formula & symmetry & system & theory & remark & result \\
\hline
aqueous conversion of [Fe(C5H7O2)(OH)(H2O)2] (distorted trigonal bipyramidal, quintet, ligand bound by 2 carbonyl O) to [Fe(C5H7O2)(OH)(H2O)] (tetrahedral, quintet, ligand bound by 2 carbonyl O) & - & balanced by liquid water; ligand, in any protonation state: acetylacetonate & r²SCAN-D4/SMD//B3LYP-D4 with no outer waters & not checked against measurements & standard Gibbs energy change at 25 °C -2.2 kJ/mol \\
AlN & P63mc & Ti on Al's site at the threading edge (a-type) dislocation, Burgers vector 1/3⟨11-20⟩, line along [0001], glide plane (1-100), core structure: 4 ring, one defect per 10.0 Å of line & HSE06 on r²SCAN geometries & not checked against measurements & most stable charge state (at the core, Fermi level at mid-gap) 0.00 e; most stable charge state (in the bulk, Fermi level at mid-gap) 1 e; transition level above the bulk valence band (+1/0, at the core) 2.49 eV; transition level above the bulk valence band (+1/0, in the bulk) 3.54 eV; transition level above the bulk valence band (0/-1, in the bulk) 4.93 eV \\
amorphous multicomponent oxide with In, Ga and Zn cations in a mole ratio of 3:2:1 & - & In atom (bonded to 5 O at 2.02 to 2.38 Å), defect-free, quenched sample 7 & r2SCAN & such values missed their lab check, which had only other elements; a learned potential made the glass & quadrupole coupling C_Q of ¹¹⁵In 214 MHz; field-gradient asymmetry η 0.71 \\
Nb₄N₃ & I4/mmm & Ge interstitial defect (Geᵢ) & r2SCAN & not checked against measurements & solution energy (against bulk Ge) 3.74 eV \\
a 5-atom Au cluster on bare InP(110) & - & unreacted with the surface & r²SCAN+rVV10 & this method missed its lab check; may include a change of the surface itself; rests on an intact structure that is metastable against reacting with the surface; the flat form isn't level & energy of the heaped or upright form less the flat-lying form 0.74 eV \\
CHCCCHCHC* → CCHCHC* + CHC* on Rh(211) precovered with 5.6 O atoms/nm² & - & 1.07 nm² cell & optB88-vdW//rev-vdW-DF2 & not checked against measurements; the layer rearranges into a higher form than its reference, and a lower one may exist; the search may have missed a lower arrangement of the layer & reaction energy (each species adsorbed separately) -0.43 eV \\
Ti substituting for Al at the coincidence interface of Al-terminated θ-CuAl2(001) with two sheets of graphene & - & one solute atom per 1.08 nm², matched at 3:20 surface cells, rotated by 15°, graphene strained by 3.5% and -0.4% & rev-vdW-DF2 & not checked against measurements; an idealized interface, with no sites tried inside the graphene & segregation energy from a substitutional site in bulk CuAl2 (negative if bound) (most stable site) 0.09 eV \\
amorphous multicomponent oxide with In, Ga and Zn cations in a mole ratio of 4:1:1 & - & mean spectrum of 8 random O atoms, defect-free, quenched sample 5, 1 eV broadening, energy scale calibrated to ZnO's measured peak & r²SCAN with a full core hole & such values missed their lab check; a learned potential made the glass & onset of the O K-edge absorption (where the cross-section reaches 0.25 Mb) 531.65 eV; centroid of the O K-edge absorption (over 528 to 548 eV) 538.31 eV; peak energy of the O K-edge absorption (1st of 2 peaks) 533.6 eV; peak energy of the O K-edge absorption (2nd of 2 peaks) 539.0 eV \\
Si(100)-(2×1), with one Cl on each dimer atom & - & etch step (*Si)SiCl3 + Br(g) → *Si• + SiBrCl3(g) (Br• breaking the last Si-Si back bond; once the site has reacted with 2 Cl2), 1.18 nm² cell & transition-state theory on HSE06-D3(BJ)//r²SCAN+rVV10 with a CCSD(T) cluster correction & this method missed its lab check on barriers; a lower path may exist; includes the strain of a crowded layer; semilocal DFT tends to lower or remove radicals' barriers & log10 of the rate constant of crossing the barrier in s⁻¹ (from the adsorbed state, 25 °C) -1.5; log10 of the rate constant of crossing the barrier in s⁻¹ (from the adsorbed state, 250 °C) 4.6 \\
4H-SiC & - & complex of Ti at the Si position and O at the C position (Ti(Si)–O(C)), 4H polytype, charge +1, spin 1/2, on the hexagonal site of C and the quasi-cubic site of Si, about Cs symmetry, nucleus: Si with 4 C at 1.86 to 1.91 Å, 3.24 Å from the atom with the most spin & r²SCAN on HSE06 geometries & - & net spin on the atom (in its Voronoi cell) 0.015 electrons \\
amorphous Ga-Zn oxide (Ga:Zn = 2:1) & - & O atom (neighbours Ga at 1.82 Å (which has 4 O), Ga at 1.84 Å (4 O), Zn at 2.05 Å (4 O)), defect-free, quenched sample 4 & HSE06 ΔSCF on r²SCAN geometries & not checked against measurements; a learned potential made the glass & core-level O 1s binding-energy shift (relative to its element's mean in the defect-free film) -0.09 eV \\
wurtzite GaN & P6₃mc & complex of Si at the Ga position and Mn at the Ga position (Si(Ga)–Mn(Ga)), in its lowest form at each charge & r2SCAN & not checked against measurements & transition level above valence band (+1/0) 1.05 eV; pressure coefficient of the transition level's height above the valence band (+1/0) 12 meV/GPa; pressure coefficient of the transition level's depth below the conduction band (+1/0) 24 meV/GPa \\
2H-MoS₂ (space group P63/mmc) with N replacing 1.56% of the S atoms (5.8×10²⁰ cm⁻³) & - & bulk layered crystal, periodic array of neutral dopants, at the undoped r2SCAN+rVV10 lattice, no spin-orbit coupling & r²SCAN on r²SCAN+rVV10 geometries & not checked against measurements & Fermi level below the valence band edge (undoped host with as many holes in rigid bands) 0.321 eV; density of states at the Fermi level (undoped host with as many holes in rigid bands) 2.9e+21 per eV per cm³ \\
free-standing (001) slab of monoclinic (P21/c) ZrO₂ with 6 cation layers & - & 2×1 cell, bare, doped with 2 Al for Zr and 1 O vacancy per 54 Å² cell, dopants in the second cation layer & r²SCAN+rVV10 & not checked against measurements & mean change on doping in the bond vectors of cation layer 1 (counted from the face near the dopants) 0.26 Å; mean change on doping in the bond vectors of cation layer 2 (counted from the face near the dopants) 0.63 Å; mean change on doping in the bond vectors of cation layer 3 (counted from the face near the dopants) 0.33 Å; mean change on doping in the bond vectors of cation layer 4 (counted from the face near the dopants) 0.06 Å; mean change on doping in the bond vectors of cation layer 5 (counted from the face near the dopants) 0.03 Å; mean change on doping in the bond vectors of cation layer 6 (counted from the face near the dopants) 0.02 Å \\
Ir(111) (clean) & - & band of the symmetric C-H stretch of CH3 bonded to Pt (2 modes per cell) at the reacting site after the step Pt(MeCp)Me3 → Pt(MeCp)Me2* + Me*, 1.0 nm² cell & PBEsol & not checked against measurements; other bonds also changed, which the equation doesn't show; the product may have lower forms & infrared intensity (per cell, field normal to the surface) 17 km/mol \\
amorphous multicomponent oxide with In, Ga and Zn cations in a mole ratio of 1:3:2 & - & Zn atom (neighbours O at 1.86 and 1.89 Å; nearest metal Ga at 2.79 Å; 1.39 Å from the defect) at an O vacancy with one H 3.9 Å away (charge 0; as H on metal; the missing O was bonded to 2 Ga and 1 Zn; the metals nearest to the vacant site are Zn at 1.4 Å, Ga at 1.9 Å, Ga at 2.3 Å, Zn at 3.1 Å and Zn at 3.7 Å) & LAK on r²SCAN geometries & not checked against measurements; a learned potential made the glass; the isotropic part lacks core polarization; this form is never the stable one in HSE06 & isotropic ⁶⁷Zn hyperfine coupling 171 MHz; principal ⁶⁷Zn hyperfine value (smallest in size) 157 MHz; principal ⁶⁷Zn hyperfine value (middle in size) 165 MHz; principal ⁶⁷Zn hyperfine value (largest in size) 191 MHz \\
Ru & Fm-3m & under a constant hydrostatic pressure of 8 GPa, in shear on (111) along [11-2], other stresses relaxed, stress and strain counted from the hydrostatic state & RPBE & not checked against measurements; in r2SCAN an instability sets in before the peak & ideal shear strength (first peak of the true stress) 23.0 GPa; engineering shear strain at the peak stress 21 % \\
(101)-oriented alpha-cristobalite SiO₂ with a silanol number of 4.9 OH/nm2 (all single silanols) & - & reaction O-SiMe(OMe)2* + H2O → O-SiMe(OH)(OMe)* + MeOH (co-reactant's ligand exchange; following O-H* + SiMe(OMe)3 → O-SiMe(OMe)2* + MeOH; the grafted Si is bonded to one O of the surface), 1.63 nm² cell & transition-state theory on HSE06-D3(BJ)//r²SCAN+rVV10 & r2SCAN+rVV10 missed its lab check on barriers; a higher saddle may lie on the way & log10 of the rate of crossing the barrier in s⁻¹ (from the gas at 1 Torr, per free site, 100 °C) -7.7; log10 of the rate of crossing the barrier in s⁻¹ (from the gas at 1 Torr, per free site, 200 °C) -6.0; log10 of the rate of crossing the barrier in s⁻¹ (from the gas at 1 Torr, per free site, 300 °C) -4.9; log10 of the rate of crossing the barrier in s⁻¹ (from the gas at 1 Torr, per free site, 400 °C) -4.1; log10 of the rate constant of crossing the barrier in s⁻¹ (from the adsorbed state, 100 °C) -5.4; log10 of the rate constant of crossing the barrier in s⁻¹ (from the adsorbed state, 200 °C) -2.0 \\
the reaction WOI3* → WI3* + O* on W(110) & - & - & r²SCAN+rVV10//rev-vdW-DF2 & the same calculation in rev-vdW-DF2 missed its lab check; further bonds break past the saddle & activation barrier from the adsorbed reactant 0.14 eV \\
Co(0001) (clean surface) & - & surface Co atom (bonded to 9 Co, and to C and Ga of the adsorbate; 0.2 Å above the adsorbate-free surface's top heavy atom) beside intact adsorbed GaMe3, coverage 1.19 per nm² & PBEsol ΔSCF on r²SCAN+rVV10 geometries & its lab check passed, but had no case like this; at best metastable, as a reacted form is lower; about the mean of a spin-split line & core-level Co 2p3/2 binding-energy shift (relative to the substrate's own line) -0.17 eV \\
the reaction SiBr* + H* → HBr* + Si* on Si/Ti-terminated C54-TiSi2(131) (axes a < b < c) & - & - & harmonic transition-state theory on RPBE//rev-vdW-DF2 & a lower minimum lies just before the saddle; the saddle is mainly another motion than the bond's breaking & log10 of the forward rate constant in s⁻¹ (200 °C, per site at unit coverages) 11.2; log10 of the forward rate constant in s⁻¹ (300 °C, per site at unit coverages) 11.6; log10 of the forward rate constant in s⁻¹ (400 °C, per site at unit coverages) 11.9 \\
Ta/Au(111) (single adatom, 3% biaxial compression) & - & - & r²SCAN+rVV10 & functionals disagree on its spin & distance to the nearest Au atom (at the easiest hop's saddle) 2.50 Å; height above the clean surface's outermost atom (at the easiest hop's saddle) 1.69 Å; Bader charge (at the easiest hop's saddle) 1.30 e; magnitude of its Hirshfeld spin moment (at the easiest hop's saddle) 1.21 μB \\
boundary diffusion of S along the commensurate (coincidence) Rh(111)/3C-SiC(111) interface, Si termination & - & matched at 4:3 surface cells, rotated by 30°, SiC strained by 0.7% and 0.7% & PBEsol & the same calculation in r2SCAN missed its lab check; an idealized interface & activation energy including any defect formation (along [-101]) 2.08 eV; activation energy including any defect formation (along [1-21]) 2.08 eV; activation energy in the easiest direction minus the bulk's -0.43 eV; activation energy in the easiest direction minus the bulk's, plus the segregation energy -1.04 eV \\
B on Si's site with added H near the interface of pseudomorphic Si0.75Ge0.25 on Si(001) & - & 7.6 Å into the Si0.75Ge0.25 from interface 1 & HISS & one site in one model; not checked against measurements & passivation reaction energy (negative if exothermic) exchanging atoms with H2 molecules (Fermi level at mid-gap of Si0.75Ge0.25) 0.56 eV \\
Si-rich hydrogenated amorphous silicon nitride (a-SiN:H, 13 at.% H, Si₅₂N₅₆H₁₆ supercell) & - & reaction Si-H + H2 → Si-H + H2 of one molecule with one Si-H bond, at one 1.48 Å bond picked as typical, with the attacked Si bonded to 1 H and 3 N, and the leaving H to 1 Si & PBE0-D3(BJ) on r²SCAN+rVV10 geometries & the same calculation in r2SCAN+rVV10 missed its lab check on reaction energies; the glass is a bond-switching model; an exchange, so it measures only a rearrangement of the glass & reaction energy (from the free gas and the empty glass, with the by-product removed to the gas, negative if favourable) 0.00 eV \\
RuAl film grown by thermal ALD from sequential Ru(CO)₅ and Al(C₂H₅)₃ exposures, in that order, on Al/Ru-terminated RuAl(110) & - & doses: 10 Pa for 2 s then 100 Pa for 10 s, with 5 s purges & a mean-field microkinetic model on rev-vdW-DF2 (worse than guessing on published processes) & this model missed its lab check; growth from the precursor alone may be false; the model has no sink for the precursor's carbon, so any that stays limits growth; by-products leave only because the model's crowding weakens their binding; unlimited, CVD-like growth from an endless supply of gas, with solid C favoured & net Al growth per cycle (300 °C) 7900 atoms/nm²; net Ru growth per cycle (300 °C) 7100 atoms/nm²; net Al growth per cycle (400 °C) 160000 atoms/nm²; net Ru growth per cycle (400 °C) 130000 atoms/nm² \\
HfSiO₄ & I4₁/amd & Ti at the Hf position (Ti(Hf)), net spin 1 μB at charge +1 and 0 μB at charge 0 & HISS & from an extrapolated curve; such values missed their lab check & relaxation energy (charge +1, from the geometry of charge 0) 1.63 eV; Huang Rhys factor (charge +1, from the geometry of charge 0) 43 \\
bilayer of GaSe-type Ga2SSe (Se-Ga-Ga-S from the bottom) on ZrS2 with its upper layer shifted 7/12 of the cell's long diagonal from AbC CbbC stacking & - & sites lettered from the bottom, anions in capitals, strained to a common lattice, AbC AccA is at 1/3 & r²SCAN+rVV10 & not checked against measurements & energy relative to AbC AccA stacking 18.64 meV per unit cell; interlayer spacing between the facing atomic planes 3.264 Å; electrostatic potential step (vacuum above minus below) -184.5 mV \\
MoC & P-6m2 & vacancy-mediated migration of K, on Mo's site, paired with a vacancy of Mo & PBEsol on r²SCAN geometries & not checked against measurements; activation energies built on it missed their lab check & migration barrier (in all three dimensions) 4.83 eV; top of the highest hop in which the guest moves (above the lowest guest-vacancy pair) 4.83 eV \\
amorphous multicomponent oxide with In, Ga and Zn cations in a mole ratio of 1:4:1 & - & O atom (bonded to 3 Ga; 3.33 Å from the defect) at interstitial H (charge -1; as a hydroxyl; nearest metals Zn at 2.4 Å, Ga at 2.4 Å, Ga at 2.4 Å, Ga at 2.5 Å and Ga at 2.7 Å) & HSE06 on r²SCAN geometries & such values missed their lab check; a learned potential made the glass; metals trap two of the electrons, and in HSE06 such forms are almost never as stable as charge +1; includes a lasting rearrangement of the glass & quadrupole coupling C_Q of ¹⁷O 5.55 MHz \\
(001) SnF₄ & - & ligand transfer F* + TiCl4 → Cl* + TiFCl3, which hands Cl to a top Sn atom (originally bonded to 6 F; already with 1 Cl in place of as many F), 1.65 nm² cell & transition-state theory on HSE06-D3(BJ)//r²SCAN+rVV10 & r2SCAN+rVV10 missed its lab check on barriers; a lower path may exist; the products lie above the transition state; the saddle may be that of another motion & log10 of the rate of crossing the barrier in s⁻¹ (from the gas at 1 Torr, per free site, 150 °C) -6.1; log10 of the rate of crossing the barrier in s⁻¹ (from the gas at 1 Torr, per free site, 250 °C) -5.0; log10 of the rate of crossing the barrier in s⁻¹ (from the gas at 1 Torr, per free site, 350 °C) -4.3; log10 of the rate constant of crossing the barrier in s⁻¹ (from the adsorbed state, 150 °C) 1.5; log10 of the rate constant of crossing the barrier in s⁻¹ (from the adsorbed state, 250 °C) 3.3; log10 of the rate constant of crossing the barrier in s⁻¹ (from the adsorbed state, 350 °C) 4.5 \\
β-Si3N4(0001) with 6.0 NH2 and 6.0 NH per nm² & - & Si atom (in C2H10N3Si; bonded to H and 2 N, and to N of the surface) of the adsorbed product of the step N-SiH(NMe2)2* + N2H4 → N-SiH(NMe2)(NHNH2)* + HNMe2 (earlier: SiH(NMe2)3 binds at N-H and loses NMe2 as HNMe2), coverage 0.67 per nm² & HSE06 ΔSCF on r²SCAN+rVV10 geometries & its lab check passed, but had no case like this; the product may have lower forms & core-level Si 2p3/2 binding energy (from the vacuum level of the adsorbate-free surface, calibrated to one measured line) 105.18 eV; core-level Si 2p3/2 binding-energy shift (relative to the substrate's own line) 0.50 eV \\